Relaxed structures from a DFT study of an N vacancy near the interface of HfO2 on GaN(0001)

They can include metastable forms and reference structures, such as a clean host or a free molecule. Learned potentials proposed many of the starting structures, and made any amorphous part.

A periodic cell (Ga75H4Hf36N74O73, charge -1), relaxed in r2SCAN:
262
Lattice="11.4785 0 0 -0.4415 11.47 0 0.3635 -0.1144 23.3649" pbc="T T T"
N 6.733 0.396 0.08
N 8.962 2.575 0.067
N 5.802 3.329 0.074
N 2.588 3.935 0.091
N 10.987 4.7 0.131
N 4.927 6.337 0.075
N 1.851 6.997 0.108
N 10.263 7.853 0.092
N 1.01 10.226 0.102
N 0.577 1.55 0.179
N 7.019 8.613 0.201
N 4.186 9.326 0.19
N 8.035 5.61 0.262
N 9.344 10.898 0.338
N 3.685 0.94 0.365
Ga 4.393 4.529 0.706
Ga 0.572 8.404 0.696
Ga 8.834 9.051 0.745
Ga 8.496 0.819 0.784
Ga 10.746 2.883 0.812
Ga 7.565 3.761 0.781
Ga 1.278 5.224 0.768
Ga 9.858 6.091 0.832
Ga 3.586 7.572 0.845
Ga 5.858 10.053 0.84
Ga 2.809 10.56 0.769
Ga 5.406 1.588 0.885
Ga 2.259 2.164 0.885
Ga 6.652 6.834 0.93
Ga -0.319 11.349 1
N 4.466 4.541 2.7
N 1.374 5.262 2.716
N 0.543 8.354 2.686
N 8.912 9.104 2.741
N 8.484 0.74 2.752
N 5.389 1.51 2.813
N 2.284 2.215 2.82
N 10.693 2.973 2.78
N 7.597 3.796 2.754
N 9.806 6.088 2.784
N 6.697 6.829 2.834
N 3.626 7.593 2.762
N 5.847 9.95 2.792
N 2.736 10.628 2.76
N -0.352 11.374 2.896
Ga 1.844 7.05 3.326
Ga 6.728 0.246 3.437
Ga 3.616 0.935 3.421
Ga 8.919 2.512 3.416
Ga 5.817 3.307 3.398
Ga 2.717 4.019 3.386
Ga 11.104 4.776 3.408
Ga 8.052 5.572 3.441
Ga 4.918 6.303 3.408
Ga 10.272 7.875 3.423
Ga 7.153 8.64 3.418
Ga 4.074 9.388 3.397
Ga 9.324 10.889 3.426
Ga 0.518 1.716 3.468
Ga 0.994 10.082 3.46
N 1.923 7 5.231
N 2.736 4.005 5.34
N 4.963 6.317 5.349
N 6.71 0.221 5.375
N 3.602 0.937 5.373
N 0.503 1.731 5.404
N 8.912 2.515 5.377
N 5.828 3.283 5.352
N 11.104 4.801 5.369
N 8.059 5.589 5.394
N 10.295 7.89 5.402
N 7.153 8.634 5.37
N 4.055 9.384 5.351
N 0.947 10.079 5.417
N 9.327 10.916 5.373
Ga 8.467 0.729 6.026
Ga 5.368 1.485 5.977
Ga 2.283 2.23 5.988
Ga 10.672 3.03 6.041
Ga 7.596 3.804 6.005
Ga 4.492 4.548 5.978
Ga 1.41 5.282 5.969
Ga 6.71 6.856 6.013
Ga 3.628 7.588 5.958
Ga 8.921 9.136 6.043
Ga 5.813 9.901 6.005
Ga 2.697 10.62 6.038
Ga 11.102 11.397 6.019
Ga 9.828 6.127 6.054
Ga 0.662 8.227 6.131
N 5.336 1.485 7.917
N 2.264 2.258 7.931
N 4.49 4.563 7.92
N 1.39 5.292 7.936
N 3.624 7.61 7.918
N 11.471 0.04 7.96
N 8.423 0.763 7.978
N 10.654 3.089 8.015
N 7.59 3.84 7.957
N 9.833 6.241 8.022
N 6.68 6.88 7.973
N 8.803 9.211 7.986
N 5.748 9.926 7.952
N 2.573 10.607 7.985
Ga 1.736 7.202 8.301
Ga 3.554 0.949 8.541
Ga 5.801 3.274 8.525
Ga 2.729 4.042 8.534
Ga 6.654 0.223 8.587
Ga 0.51 1.775 8.604
Ga 8.881 2.535 8.591
Ga 11.095 4.904 8.634
Ga 8.045 5.655 8.595
Ga 4.905 6.347 8.583
Ga 7.078 8.679 8.639
Ga 3.98 9.402 8.581
Ga 9.301 10.964 8.65
Ga 10.266 8.139 8.749
Ga 0.67 10.053 8.652
N 6.67 0.221 10.537
N 3.615 1.028 10.467
N 5.796 3.271 10.453
N 2.744 4.061 10.474
N 7.952 5.609 10.546
N 1.74 7.176 10.459
N 3.997 9.439 10.543
N 0.537 1.793 10.589
N 8.874 2.511 10.568
N 4.85 6.372 10.552
N 7.075 8.703 10.598
N 0.905 10.245 10.585
N 9.34 10.961 10.629
N 11.079 4.891 10.657
N 10.114 7.908 10.733
Ga 2.345 2.296 11.125
Ga 10.656 3.067 11.082
Ga 7.524 3.807 11.052
Ga 4.506 4.548 11.105
Ga 1.452 5.346 11.065
Ga 6.633 6.918 11.136
Ga 3.502 7.674 11.123
Ga 0.428 8.473 11.125
Ga 2.677 10.74 11.086
Ga 8.408 0.699 11.172
Ga 5.366 1.513 11.152
Ga 11.539 0.011 11.285
Ga 9.665 6.138 11.33
Ga 5.729 9.959 11.265
Ga 8.817 9.197 11.404
O 10.58 2.828 12.942
O 7.49 3.69 12.929
O 4.805 4.253 12.933
O 2.052 5.309 12.907
O 2.496 11.06 12.881
O 5.349 1.321 12.961
O 2.492 2.432 13.026
O 6.386 6.936 12.986
O 3.36 7.879 13.041
O 0.616 8.646 13.02
H 8.717 9.345 12.952
O 8.28 0.64 13.101
O 9.176 6.195 13.11
O 5.6 9.958 13.133
O 0.307 0.105 13.166
Hf 8.796 2.495 13.905
Hf 1.522 7.062 13.885
Hf 0.684 1.955 13.99
Hf 6.441 5.142 14.08
Hf 3.917 0.851 14.17
Hf 5.101 8.069 14.156
Hf 3.327 4.364 14.298
Hf 1.229 10.216 14.338
O 4.689 6.053 14.606
Hf 6.875 11.096 14.623
O 11.426 6 14.684
Hf 9.42 6.191 15.034
O 6.788 9.022 14.971
O 8.945 4.113 15.079
O 1.885 0.842 15.164
O 1.475 3.435 15.203
O 3.081 10.463 15.175
O 10.457 1.854 15.38
O 3.98 2.571 15.447
O 2.408 5.92 15.422
O 5.564 0.41 15.543
O 7.751 1.718 15.528
O 1.46 8.287 15.491
O 7.427 6.358 15.588
O 6.057 4.121 15.774
O -0.145 10.178 15.81
O 8.544 10.731 15.861
O 4.292 8.396 16.111
O 9.69 7.96 16.238
Hf 0.691 4.966 16.333
Hf 7.817 8.849 16.642
Hf 10.704 0.188 16.675
Hf 6.01 2.249 16.689
Hf 9.368 3.145 16.919
O 9.986 5.265 16.872
Hf 4.196 10.411 16.856
Hf 2.519 2.23 17.03
Hf 2.982 7.148 16.987
O 6.239 10.187 17.133
Hf -0.005 8.606 17.185
O 4.657 5.87 17.298
O 2.414 4.366 17.381
Hf 6.684 5.473 17.421
O 0.845 1.209 17.547
O 0.712 6.61 17.527
O 7.538 3.459 17.601
O 11.393 3.607 17.616
O 3.555 0.538 17.698
O 6.896 7.52 17.913
O 2.06 8.922 17.863
O 9.804 1.435 18.055
O 4.439 2.86 18.088
O 10.646 10.217 18.205
O 6.116 0.94 18.341
O 8.207 9.601 18.658
Hf 3.829 4.756 18.792
O 8.429 5.808 18.817
O 4.433 9.854 18.848
Hf 10.407 5.628 18.874
O 3.079 6.746 19.055
O 10.397 7.663 19.128
Hf 11.543 2.262 19.195
Hf 6.387 10.595 19.163
O 2.171 2.684 19.314
O 5.871 4.882 19.254
Hf 4.326 1.191 19.609
O 10.076 3.718 19.641
Hf 7.942 7.61 19.695
Hf 2.864 8.945 19.71
Hf 9.644 10.503 19.957
O 11.404 0.58 20.327
O 8.358 0.195 20.437
O 6.452 8.943 20.434
O 2.337 10.724 20.359
O 5.708 0.091 20.738
O 5.546 2.54 20.684
O 1.381 5.11 20.666
O 1.341 7.902 20.824
O 3.907 4.721 20.951
O 9.038 8.772 21.01
O 10.088 5.899 21.075
O 4.011 7.92 21.116
Hf 6.161 4.446 21.163
O 6.927 6.479 21.158
O 2.969 1.487 21.345
O 0.222 2.866 21.289
O 7.934 3.443 21.271
Hf 10.835 7.85 21.304
O 11.166 9.88 21.251
Hf 2.169 3.347 21.419
Hf 2.627 6.448 21.391
Hf 7.083 1.365 21.511
Hf 1.446 -0.048 21.633
Hf 10.001 3.922 21.677
Hf 5.804 8.027 22.044
H 8.303 5.736 22.636
H 4.013 0.924 22.711
H 9.815 10.772 22.691

A periodic cell (Ga75H4Hf36N74O73, net moment 1 μB), relaxed in r2SCAN:
262
Lattice="11.4785 0 0 -0.4415 11.47 0 0.3635 -0.1144 23.3649" pbc="T T T"
N 6.728 0.408 0.079
N 8.959 2.59 0.073
N 5.792 3.353 0.076
N 2.579 3.954 0.101
N 10.986 4.713 0.139
N 4.913 6.358 0.095
N 1.845 7.011 0.118
N 10.259 7.863 0.093
N 1.006 10.24 0.106
N 0.574 1.568 0.181
N 7.013 8.624 0.203
N 4.179 9.336 0.202
N 8.026 5.624 0.266
N 9.339 10.911 0.333
N 3.68 0.959 0.368
Ga 4.384 4.549 0.709
Ga 0.567 8.416 0.691
Ga 8.828 9.063 0.731
Ga 8.492 0.833 0.779
Ga 10.742 2.897 0.811
Ga 7.558 3.775 0.778
Ga 1.273 5.244 0.779
Ga 9.85 6.1 0.827
Ga 5.853 10.066 0.838
Ga 2.807 10.577 0.763
Ga 5.403 1.607 0.876
Ga 2.254 2.181 0.888
Ga 6.644 6.847 0.934
Ga 3.573 7.588 0.86
Ga -0.326 11.366 0.992
N 8.48 0.751 2.749
N 4.457 4.558 2.709
N 1.368 5.29 2.738
N 0.533 8.373 2.695
N 8.903 9.118 2.736
N 5.388 1.526 2.809
N 2.278 2.236 2.825
N 10.688 2.988 2.784
N 7.59 3.807 2.753
N 9.796 6.097 2.785
N 6.684 6.843 2.841
N 3.606 7.606 2.787
N 5.842 9.963 2.794
N 2.736 10.647 2.76
N -0.36 11.393 2.891
Ga 6.724 0.26 3.429
Ga 3.616 0.958 3.41
Ga 8.913 2.524 3.409
Ga 5.81 3.322 3.393
Ga 2.71 4.038 3.39
Ga 11.097 4.788 3.407
Ga 8.04 5.581 3.433
Ga 4.907 6.318 3.413
Ga 1.826 7.077 3.351
Ga 10.256 7.886 3.4
Ga 7.146 8.652 3.412
Ga 4.071 9.403 3.395
Ga 0.993 10.11 3.434
Ga 9.318 10.901 3.415
Ga 0.514 1.732 3.462
N 1.877 7.052 5.292
N 6.71 0.232 5.372
N 3.604 0.965 5.365
N 0.502 1.743 5.404
N 8.907 2.521 5.375
N 5.819 3.299 5.35
N 2.721 4.036 5.351
N 11.099 4.809 5.373
N 8.041 5.594 5.389
N 4.941 6.337 5.36
N 10.272 7.891 5.394
N 7.15 8.641 5.37
N 4.057 9.396 5.355
N 0.956 10.118 5.402
N 9.328 10.921 5.37
Ga 8.467 0.735 6.019
Ga 5.374 1.501 5.97
Ga 2.281 2.25 5.981
Ga 10.666 3.034 6.034
Ga 7.588 3.805 5.998
Ga 4.485 4.561 5.981
Ga 1.393 5.305 5.984
Ga 9.808 6.115 6.033
Ga 6.697 6.864 6.009
Ga 3.614 7.611 5.973
Ga 8.911 9.144 6.031
Ga 5.817 9.913 5.999
Ga 2.719 10.65 6.011
Ga 11.097 11.416 6
Ga 0.599 8.305 6.059
N 5.357 1.49 7.912
N 2.267 2.271 7.927
N 4.484 4.571 7.924
N 3.591 7.627 7.935
N 5.779 9.921 7.949
N 11.507 -0.01 7.953
N 8.448 0.741 7.973
N 10.662 3.063 8.01
N 7.588 3.821 7.952
N 1.373 5.335 7.953
N 9.808 6.18 8.005
N 6.672 6.88 7.972
N 8.854 9.182 7.986
N 2.639 10.638 7.962
Ga 3.584 0.983 8.539
Ga 5.801 3.277 8.528
Ga 2.724 4.055 8.539
Ga 1.763 7.186 8.456
Ga 6.673 0.223 8.588
Ga 0.522 1.757 8.601
Ga 8.884 2.519 8.59
Ga 11.09 4.871 8.642
Ga 8.015 5.625 8.594
Ga 4.898 6.352 8.59
Ga 7.097 8.67 8.642
Ga 4.017 9.411 8.588
Ga 0.824 10.113 8.604
Ga 10.205 7.996 8.726
Ga 9.325 10.944 8.653
N 6.681 0.213 10.535
N 3.623 1.019 10.461
N 5.799 3.265 10.454
N 2.747 4.051 10.475
N 7.959 5.597 10.542
N 1.759 7.153 10.502
N 4.011 9.43 10.543
N 0.916 10.212 10.536
N 0.547 1.773 10.576
N 8.879 2.496 10.562
N 4.857 6.366 10.556
N 7.092 8.692 10.597
N 9.354 10.945 10.622
N 11.086 4.872 10.656
N 10.141 7.89 10.688
Ga 2.352 2.283 11.129
Ga 10.66 3.043 11.081
Ga 7.53 3.792 11.057
Ga 4.511 4.539 11.114
Ga 1.455 5.315 11.099
Ga 6.644 6.906 11.145
Ga 0.441 8.458 11.133
Ga 2.693 10.73 11.086
Ga 8.419 0.685 11.178
Ga 5.376 1.505 11.155
Ga 3.529 7.668 11.156
Ga 11.553 -0.007 11.273
Ga 9.674 6.117 11.327
Ga 5.745 9.953 11.273
Ga 8.837 9.181 11.39
O 10.583 2.811 12.934
O 7.497 3.68 12.927
O 4.804 4.239 12.937
O 2.056 5.296 12.918
H 8.784 9.292 12.938
O 2.49 11.046 12.868
O 5.349 1.305 12.958
O 2.49 2.416 13.022
O 6.393 6.92 12.987
O 0.616 8.635 13.008
O 0.315 0.092 13.143
O 8.287 0.623 13.102
O 9.201 6.211 13.098
O 3.367 7.874 13.051
O 5.609 9.943 13.132
Hf 8.8 2.481 13.912
Hf 1.522 7.054 13.894
Hf 0.684 1.944 13.993
Hf 6.444 5.124 14.087
Hf 3.914 0.841 14.169
Hf 5.113 8.057 14.169
Hf 3.337 4.355 14.318
Hf 1.227 10.208 14.342
O 4.695 6.043 14.608
Hf 6.876 11.091 14.638
O 11.429 5.991 14.682
Hf 9.423 6.189 15.031
O 6.799 9.012 14.97
O 8.944 4.108 15.073
O 1.88 0.823 15.156
O 1.476 3.427 15.199
O 3.083 10.454 15.165
O 10.457 1.848 15.375
O 3.974 2.558 15.447
O 2.412 5.917 15.423
O 5.559 0.405 15.544
O 7.749 1.708 15.528
O 1.455 8.287 15.484
O 7.428 6.344 15.584
O 6.045 4.109 15.775
O -0.15 10.171 15.808
O 8.545 10.726 15.865
O 4.29 8.387 16.111
O 9.691 7.951 16.235
Hf 0.692 4.958 16.333
Hf 7.822 8.843 16.647
Hf 10.705 0.183 16.679
Hf 6.007 2.238 16.698
Hf 9.367 3.143 16.919
O 9.986 5.265 16.867
Hf 4.192 10.4 16.854
Hf 2.519 2.224 17.038
Hf 2.982 7.138 16.997
O 6.238 10.185 17.123
Hf -0.004 8.6 17.187
O 4.653 5.864 17.302
O 2.418 4.359 17.376
Hf 6.68 5.468 17.423
O 0.844 1.207 17.547
O 0.721 6.607 17.518
O 7.536 3.455 17.598
O 11.389 3.605 17.615
O 3.553 0.528 17.699
O 6.893 7.514 17.911
O 2.062 8.918 17.861
O 9.801 1.435 18.052
O 4.434 2.848 18.092
O 10.645 10.213 18.204
O 6.116 0.934 18.346
O 8.205 9.591 18.657
Hf 3.827 4.746 18.797
O 8.425 5.806 18.816
O 4.434 9.843 18.843
Hf 10.401 5.626 18.87
O 3.078 6.739 19.063
O 10.415 7.66 19.123
Hf 11.538 2.262 19.196
Hf 6.385 10.586 19.157
O 2.16 2.692 19.317
O 5.869 4.869 19.253
Hf 4.32 1.173 19.616
O 10.069 3.717 19.637
Hf 7.93 7.603 19.702
Hf 2.861 8.944 19.712
Hf 9.644 10.495 19.956
O 11.401 0.578 20.326
O 8.357 0.184 20.432
O 6.449 8.937 20.435
O 2.342 10.732 20.35
O 5.706 0.075 20.737
O 5.541 2.527 20.689
O 1.374 5.115 20.683
O 1.345 7.905 20.83
O 3.905 4.715 20.955
O 9.039 8.763 21.005
O 10.078 5.9 21.073
O 4.006 7.927 21.121
Hf 6.158 4.431 21.162
O 6.912 6.473 21.166
O 11.167 9.877 21.249
O 2.963 1.49 21.346
O 11.69 2.867 21.29
O 7.931 3.43 21.27
Hf 10.838 7.845 21.299
Hf 2.158 3.35 21.426
Hf 2.63 6.448 21.398
Hf 7.083 1.351 21.5
Hf 1.445 -0.047 21.625
Hf 9.993 3.923 21.672
Hf 5.795 8.028 22.048
H 8.292 5.75 22.64
H 4.002 0.945 22.714
H 9.811 10.789 22.687

A periodic cell (Ga75H4Hf36N74O73, net moment 1 μB), relaxed in r2SCAN:
262
Lattice="11.4785 0 0 -0.4415 11.47 0 0.3635 -0.1144 23.3649" pbc="T T T"
N 6.714 0.416 0.079
N 8.947 2.597 0.075
N 5.772 3.368 0.077
N 2.562 3.97 0.111
N 10.979 4.717 0.139
N 4.886 6.374 0.109
N 1.83 7.021 0.124
N 10.244 7.868 0.088
N 0.993 10.248 0.106
N 0.566 1.58 0.183
N 6.99 8.633 0.194
N 4.157 9.341 0.212
N 8.003 5.63 0.258
N 9.327 10.926 0.317
N 3.663 0.97 0.375
Ga 4.367 4.562 0.717
Ga 0.551 8.424 0.691
Ga 8.807 9.078 0.701
Ga 8.479 0.842 0.779
Ga 10.731 2.905 0.814
Ga 7.541 3.78 0.774
Ga 1.259 5.261 0.795
Ga 9.83 6.099 0.809
Ga 5.831 10.075 0.836
Ga 2.791 10.588 0.77
Ga 5.388 1.619 0.873
Ga 2.24 2.197 0.898
Ga 6.624 6.855 0.932
Ga 3.547 7.6 0.881
Ga -0.338 11.377 0.988
N 8.464 0.758 2.748
N 7.567 3.805 2.747
N 4.435 4.568 2.718
N 0.5 8.384 2.694
N 8.866 9.138 2.7
N 5.372 1.534 2.805
N 2.261 2.256 2.836
N 10.677 2.993 2.787
N 1.352 5.319 2.763
N 9.767 6.082 2.76
N 6.654 6.85 2.837
N 3.562 7.616 2.816
N 5.816 9.973 2.791
N 2.715 10.659 2.767
N -0.375 11.402 2.888
Ga 10.201 7.884 3.339
Ga 6.708 0.268 3.426
Ga 3.601 0.973 3.41
Ga 8.899 2.53 3.407
Ga 5.788 3.33 3.393
Ga 2.687 4.059 3.409
Ga 11.081 4.794 3.407
Ga 8.009 5.58 3.417
Ga 4.877 6.33 3.423
Ga 1.779 7.108 3.407
Ga 7.12 8.661 3.398
Ga 4.05 9.413 3.403
Ga 0.971 10.117 3.437
Ga 9.304 10.906 3.406
Ga 0.5 1.736 3.47
N 5.795 3.305 5.35
N 10.151 7.861 5.292
N 6.703 0.237 5.37
N 3.593 0.984 5.363
N 0.498 1.74 5.414
N 8.901 2.523 5.372
N 2.693 4.072 5.374
N 11.093 4.808 5.374
N 7.993 5.579 5.368
N 4.895 6.353 5.37
N 1.783 7.133 5.387
N 7.113 8.644 5.355
N 4.043 9.404 5.36
N 0.941 10.118 5.407
N 9.326 10.921 5.363
Ga 8.467 0.734 6.012
Ga 5.369 1.506 5.971
Ga 2.273 2.271 5.99
Ga 10.664 3.031 6.035
Ga 7.568 3.795 5.994
Ga 4.469 4.572 5.993
Ga 1.368 5.35 6.029
Ga 9.762 6.084 5.986
Ga 6.668 6.866 5.999
Ga 3.57 7.633 6.002
Ga 8.871 9.145 5.998
Ga 5.804 9.92 5.998
Ga 2.716 10.665 6.001
Ga 11.099 11.41 6.015
Ga 0.392 8.349 6.055
N 5.398 1.496 7.912
N 2.286 2.293 7.937
N 7.594 3.794 7.947
N 4.493 4.575 7.938
N 5.826 9.917 7.949
N 2.752 10.69 7.945
N 8.494 0.721 7.967
N 10.698 3.031 8.01
N 1.385 5.426 8
N 9.778 6.077 7.95
N 6.684 6.871 7.963
N 3.612 7.639 7.959
N 8.892 9.157 7.958
N 11.153 11.374 7.972
Ga 3.63 1.018 8.543
Ga 5.813 3.276 8.536
Ga 10.239 7.88 8.525
Ga 6.711 0.22 8.585
Ga 0.556 1.714 8.603
Ga 8.909 2.504 8.583
Ga 2.723 4.088 8.555
Ga 11.116 4.85 8.636
Ga 8.006 5.592 8.58
Ga 4.914 6.355 8.6
Ga 7.135 8.655 8.632
Ga 4.072 9.418 8.599
Ga 1.026 10.069 8.606
Ga 9.38 10.916 8.636
Ga 1.821 7.275 8.652
N 6.713 0.205 10.533
N 3.657 1.013 10.468
N 5.825 3.259 10.463
N 2.773 4.041 10.491
N 7.995 5.591 10.529
N 10.228 7.884 10.518
N 0.951 10.204 10.538
N 0.577 1.761 10.577
N 8.905 2.483 10.555
N 11.118 4.854 10.646
N 4.894 6.359 10.57
N 7.134 8.677 10.585
N 4.05 9.419 10.557
N 9.391 10.937 10.599
N 1.815 7.115 10.65
Ga 7.562 3.787 11.049
Ga 2.381 2.269 11.134
Ga 10.685 3.029 11.073
Ga 4.537 4.531 11.128
Ga 1.477 5.277 11.149
Ga 0.48 8.451 11.138
Ga 2.73 10.722 11.095
Ga 8.455 0.668 11.168
Ga 5.411 1.496 11.168
Ga 6.686 6.894 11.15
Ga 3.588 7.662 11.211
Ga 11.586 -0.018 11.268
Ga 9.726 6.132 11.267
Ga 8.91 9.151 11.306
Ga 5.792 9.943 11.273
O 10.607 2.804 12.927
O 7.522 3.678 12.916
H 8.933 9.196 12.858
O 2.51 11.032 12.874
O 5.382 1.278 12.971
O 2.515 2.391 13.029
O 4.815 4.219 12.952
O 2.074 5.255 12.963
O 9.294 6.269 13.048
O 6.428 6.894 12.992
O 0.614 8.63 13.014
O 0.333 0.086 13.141
O 8.321 0.605 13.094
O 3.402 7.882 13.095
O 5.654 9.928 13.132
Hf 8.822 2.471 13.899
Hf 1.545 7.048 13.888
Hf 0.705 1.938 13.991
Hf 6.454 5.095 14.092
Hf 3.927 0.831 14.173
Hf 5.156 8.037 14.191
Hf 1.235 10.201 14.345
Hf 3.36 4.347 14.35
O 4.715 6.036 14.615
Hf 6.886 11.092 14.629
O 11.45 5.985 14.684
O 8.959 4.114 15.042
Hf 9.44 6.197 14.993
O 6.831 9.012 14.976
O 1.885 0.813 15.162
O 1.492 3.415 15.211
O 3.091 10.453 15.174
O 10.465 1.851 15.368
O 2.426 5.919 15.433
O 7.753 1.713 15.509
O 3.987 2.537 15.46
O 1.464 8.281 15.48
O 5.573 0.394 15.551
O 7.442 6.321 15.566
O 6.035 4.098 15.781
O -0.144 10.168 15.807
O 8.553 10.737 15.869
O 4.308 8.384 16.117
O 9.702 7.948 16.219
Hf 0.702 4.958 16.332
Hf 10.717 0.187 16.677
Hf 6.014 2.226 16.705
Hf 7.847 8.855 16.657
O 9.984 5.271 16.849
Hf 9.375 3.148 16.898
Hf 4.201 10.395 16.86
Hf 2.527 2.218 17.044
Hf 2.991 7.139 17.001
O 6.245 10.174 17.134
Hf 0 8.595 17.182
O 4.662 5.865 17.307
O 2.431 4.352 17.373
Hf 6.689 5.466 17.418
O 0.726 6.603 17.519
O 0.846 1.213 17.551
O 7.547 3.452 17.584
O 11.384 3.62 17.623
O 3.554 0.519 17.708
O 6.912 7.509 17.901
O 2.063 8.915 17.859
O 9.804 1.443 18.04
O 4.434 2.836 18.101
O 10.644 10.21 18.199
O 6.12 0.926 18.352
O 8.208 9.585 18.666
Hf 3.835 4.741 18.798
O 8.421 5.796 18.816
O 4.432 9.838 18.85
Hf 10.396 5.619 18.857
O 3.079 6.732 19.066
O 10.413 7.654 19.116
Hf 11.531 2.265 19.197
O 5.875 4.854 19.248
Hf 6.386 10.575 19.163
O 2.146 2.704 19.324
Hf 4.318 1.157 19.624
O 10.065 3.718 19.641
Hf 7.927 7.592 19.709
Hf 2.853 8.941 19.713
Hf 9.648 10.488 19.954
O 11.398 0.576 20.324
O 8.36 0.176 20.434
O 6.445 8.922 20.433
O 2.344 10.734 20.352
O 5.706 0.063 20.742
O 5.538 2.514 20.693
O 1.363 5.12 20.709
O 1.345 7.899 20.83
O 3.903 4.712 20.955
O 9.039 8.755 21.006
O 10.063 5.901 21.07
O 3.996 7.932 21.123
Hf 6.153 4.417 21.16
O 6.897 6.464 21.172
O 11.172 9.869 21.239
O 2.958 1.491 21.347
O 11.679 2.862 21.291
O 7.926 3.421 21.27
Hf 10.838 7.836 21.294
Hf 2.144 3.35 21.431
Hf 2.631 6.445 21.41
Hf 7.085 1.342 21.498
Hf 1.441 -0.049 21.623
Hf 9.987 3.925 21.671
Hf 5.78 8.025 22.051
H 8.261 5.751 22.631
H 3.979 0.958 22.721
H 9.799 10.827 22.671
